* ilmenite-type MnSnO3 (R-3): r2SCAN+U, quasi-harmonic to first order mean linear thermal expansivity α (r2SCAN+U, T = 300 K) 7.3 ppm/°C, mean linear thermal expansion coefficient from 300 to 1000 K calculated with r2SCAN+U 8.6 ppm/°C, Grüneisen γ (r²SCAN+U, 300 K) 1.24, thermal pressure coefficient (∂P/∂T)_V at 300 K (r2SCAN+U) 3.32 MPa/K